{"compound": "BaThP2O8", "space_group": "C2/c", "method": "hybrid DFT (HSE06)", "calculated maximum bandgap in the neighbourhood of the Fermi energy [eV]": 7.540, "calculated highest occupied to lowest unoccupied eigenvalue gap [eV]": 7.540}
{"compound": "ordered Ga₀.₅Al₀.₅As₀.₅Sb₀.₅", "space_group": "P1", "system": "neutral As on the Al site (site 1 of 3), supercell size: 36 atoms", "method": "MN12-SX", "remark": "doubtful: the step to a band edge, which was taken from another method's bands, may not hold here", "calculated maximum bandgap in the neighbourhood of the Fermi energy [eV]": 0.685, "calculated highest occupied to lowest unoccupied eigenvalue gap [eV]": 0.685}
{"compound": "Ga₃AlNAs₃", "space_group": "Pmm2", "method": "DFT (r2SCAN)", "calculated maximum bandgap in the neighbourhood of the Fermi energy [eV]": 0.287, "calculated highest occupied to lowest unoccupied eigenvalue gap [eV]": 0.287}
{"compound": "In6GaAs6Sb", "space_group": "Cm", "system": "Si substituting for As (site 2 of 6), 1 in 18", "method": "hybrid DFT (HSE06)", "calculated maximum bandgap in the neighbourhood of the Fermi energy [eV]": 0.212, "calculated highest occupied to lowest unoccupied eigenvalue gap [eV]": 0.000}
{"compound": "Y₃TaO₇", "space_group": "P1̄", "system": "substitutional F on the O site (site 4 of 7), substitution level 1/28", "method": "DFT (r2SCAN)", "calculated maximum bandgap in the neighbourhood of the Fermi energy [eV]": 2.897, "calculated highest occupied to lowest unoccupied eigenvalue gap [eV]": 1.042}
{"compound": "NaLa₂NbO₆", "space_group": "R3", "system": "neutral Na on the La site (site 1 of 2), supercell size: 30 atoms", "method": "DD-r2SCANH", "remark": "doubtful", "calculated maximum bandgap in the neighbourhood of the Fermi energy [eV]": 3.470}
{"compound": "In7GaP8", "space_group": "Fmm2", "system": "neutral P-on-In antisite (site 2 of 3), 32-atom cell", "method": "hybrid DFT (HSE06)", "calculated maximum bandgap in the neighbourhood of the Fermi energy [eV]": 0.551, "calculated highest occupied to lowest unoccupied eigenvalue gap [eV]": 0.460}
{"compound": "ilmenite-type ZnSiO₃", "system": "substitutional Ge on the Si site, substitution level 1/8", "method": "hybrid DFT (HSE06)", "calculated maximum bandgap in the neighbourhood of the Fermi energy [eV]": 5.703, "calculated highest occupied to lowest unoccupied eigenvalue gap [eV]": 5.703}
{"compound": "LiInRh₄O₈", "space_group": "F4̄3m", "method": "hybrid DFT (HSE06)", "calculated maximum bandgap in the neighbourhood of the Fermi energy [eV]": 2.354, "calculated highest occupied to lowest unoccupied eigenvalue gap [eV]": 2.354}
{"compound": "Pb₅CdSe₃Te₃", "space_group": "P1", "system": "neutral Pb vacancy defect (next to 5 Se and 1 Te), supercell size: 24 atoms", "method": "HISS+SOC", "calculated maximum bandgap in the neighbourhood of the Fermi energy [eV]": 0.519, "calculated highest occupied to lowest unoccupied eigenvalue gap [eV]": 0.000}
{"compound": "InAlN2", "space_group": "Pm", "system": "C substituting for N (site 3 of 8), 1 in 16", "method": "DFT (LDA)", "calculated maximum bandgap in the neighbourhood of the Fermi energy [eV]": 1.031, "calculated highest occupied to lowest unoccupied eigenvalue gap [eV]": 0.000, "lab value": "Al0.5In0.5N (alloy, wurtzite, P63mc): optical gap = 2.56 eV (film, sputtered on sapphire, degenerate n-type 10^20-10^21 cm-3, Burstein-Moss shifted)"}
{"compound": "Ba₂ScBiO₆", "space_group": "R3̄", "system": "substitutional Cl on the O site, substitution level 1/18", "method": "hybrid DFT (HSE06)", "calculated maximum bandgap in the neighbourhood of the Fermi energy [eV]": 1.909, "calculated highest occupied to lowest unoccupied eigenvalue gap [eV]": 0.994, "total magnetic moment per cell [μ_B]": 1, "maximum spin magnetic moment on a single atom [μ_B]": 0.166}
{"compound": "ordered In₀.₈Al₀.₂P₀.₈Sb₀.₂", "space_group": "I4̄m2", "method": "DD-RSH-CAM+SOC", "calculated maximum bandgap in the neighbourhood of the Fermi energy [eV]": 0.763, "calculated highest occupied to lowest unoccupied eigenvalue gap [eV]": 0.763}
{"compound": "B4 ZnO", "system": "substitutional Sn on the Zn site, substitution level 1/18", "method": "hybrid DFT (HSE06)", "calculated maximum bandgap in the neighbourhood of the Fermi energy [eV]": 1.591, "calculated highest occupied to lowest unoccupied eigenvalue gap [eV]": 1.591, "lab value": "undoped ZnO (P63mc): band gap = 3.2 eV (bulk)"}
{"compound": "MgAl₂O₄ spinel", "space_group": "Fd3̄m", "method": "HSE06+SOC", "calculated maximum bandgap in the neighbourhood of the Fermi energy [eV]": 7.181, "calculated highest occupied to lowest unoccupied eigenvalue gap [eV]": 7.181}
{"compound": "MgPbBr₄", "space_group": "P2/m", "method": "HSE06+D3(BJ)", "calculated maximum bandgap in the neighbourhood of the Fermi energy [eV]": 3.773, "calculated highest occupied to lowest unoccupied eigenvalue gap [eV]": 3.773}